optB86b-vdW run on 5-layer stack of BN in Ab Ba Cb Ba Ab stacking, site order: bottom to top, uppercase = anion (remark: not checked against measurements) finished: mean electrostatic potential at layer 2's atoms minus layer 1's (from the bottom) = 19.2 mV, mean electrostatic potential at layer 3's atoms minus layer 2's (from the bottom) = -137.6 mV, mean electrostatic potential at layer 4's atoms minus layer 3's (from the bottom) = 137.6 mV, mean electrostatic potential at layer 5's atoms minus layer 4's (from the bottom) = -19.2 mV
r2SCAN+rVV10 run on a 5-layer stack of WS2 in AbA CaC BcB CaC AcA stacking, sites lettered from the bottom, anions in capitals (remark: not checked against measurements) finished: mean electrostatic potential at layer 2's atoms minus layer 1's (from the bottom) = 61.0 mV, electron transfer upward from layer 1 to layer 2 = -1.71 ×10¹² cm⁻², mean electrostatic potential at layer 3's atoms minus layer 2's (from the bottom) = 55.2 mV, electron transfer upward from layer 2 to layer 3 = -1.72 ×10¹² cm⁻², mean electrostatic potential at layer 4's atoms minus layer 3's (from the bottom) = -55.5 mV, electron transfer upward from layer 3 to layer 4 = 1.72 ×10¹² cm⁻²
rev-vdW-DF2 run on 4-layer WSe₂ system with the bottom-to-top layer order AbA, CaC, AbA, BcB, site order: bottom to top, uppercase = anion (remark: not checked against measurements) finished: mean electrostatic potential at layer 2's atoms minus layer 1's (from the bottom) = 60.9 mV, mean electrostatic potential at layer 3's atoms minus layer 2's (from the bottom) = -52.2 mV, mean electrostatic potential at layer 4's atoms minus layer 3's (from the bottom) = -62.2 mV
rev-vdW-DF2 with spin-orbit coupling run on 5-layer stack of MoS2 in AbA BcB CaC AbA CaC stacking, site order: bottom to top, uppercase = anion (remark: not checked against measurements) finished: mean electrostatic potential at layer 2's atoms minus layer 1's (from the bottom) = -52.8 mV, mean electrostatic potential at layer 3's atoms minus layer 2's (from the bottom) = -63.0 mV, mean electrostatic potential at layer 4's atoms minus layer 3's (from the bottom) = -61.4 mV, mean electrostatic potential at layer 5's atoms minus layer 4's (from the bottom) = 51.1 mV